DFT results

Crystal	Symmetry	Case	Theory	Remark	Result
ClGePSn(11-20) slab	R3m	5.9 Å thin film	PBEsol	-	mean distance to the nearest neighbour 2.476 Å; distance between the film's outermost nuclei 4.430 Å; shortest distance between two atoms 2.325 Å
LiGaS2	-	(11-20) film, about 8 Å thick (on the ordered crystal's own axes), with O for the outermost S	PBE+D3(BJ)	-	ionization potential 5.76 eV
AlGa2N3	P63mc	neutral Li in an interstitial position, periodic cell with 48 atoms	PBEsol	-	largest shift of a host atom 0.106 Å
CrCuS2(11-20) slab	R3m	6.9 Å thin film	PBE	doubtful: it includes the strain energy of another functional's geometry	surface energy 0.60 J/m2
C4Ta3W	Pm-3m	-	PBEsol	doubtful	density of states within about 0.4 eV of the Fermi level 0.355 states/eV per atom
AuSi3Sr	I4mm	neutral Sr vacancy, 25-atom host supercell, chemical potentials taken from the elemental phases	PBEsol	doubtful: it includes the strain energy of another functional's geometry	formation energy 3.29 eV
La3O12Sc4Y	Pm	-	SevenNet-0 (machine-learned potential)	-	formation energy -3.57 eV/atom
Pt7Si8Ti	Pm	neutral Si vacancy (site 2 of 8), periodic cell with 32 atoms	PBEsol	-	density of states within about 0.4 eV of the Fermi level 0.359 states/eV per atom
BaGeMg	-	thin film exposing the (100) face, ≈12 Å thick, Mg → Ag substitution at the outermost Mg sites	PBEsol	-	work function 2.90 eV
ordered Sn0.25Si0.75(010) slab	Fmm2	d_slab = 4.8 Å, hydrogen termination	revPBE	doubtful: it includes the strain energy of another functional's geometry	surface energy relative to the bulk and H2 molecules 0.342 J/m²
MoSSe	P-6m2	P-on-Se substitution, 1 of 8 replaced	HSE03	-	theoretical gap between filled and empty levels 0.000 eV
Cs4I12PbSn3	Im-3m	-	PET-MAD-S 1.6 (machine-learned potential)	-	volume 49.0 Å³/atom